{"formula": "TiSiC2", "sg": "R3m", "xc": "PBE", "computed widest gap near the Fermi level [eV]": 1.325, "computed gap between filled and empty levels [eV]": 1.325}
{"formula": "RuNiSi4", "sg": "R-3m", "case": "(11-20) surface, 5.8 Å film", "xc": "PBE", "remark": "doubtful", "density of states within about 0.2 eV of the Fermi level [states/eV per atom]": 0.442}
{"formula": "orthorhombic BiAuO₃", "sg": "Ama2, #40", "case": "(010) surface, film thickness 6.6 Å", "xc": "LDA", "electron affinity [eV]": 4.74}
{"formula": "hexagonal MgS", "sg": "P6₃mc, #186", "case": "In incorporated on the Mg sublattice (InMg) (site 1 of 2), on 1 of 16 sublattice sites", "xc": "r²SCAN", "lattice constant a [Å]": 4.034, "lattice constant c [Å]": 13.13, "mean distance from the doped site to its 4 nearest neighbours [Å]": 2.651, "change in volume per atom [%]": 1.940}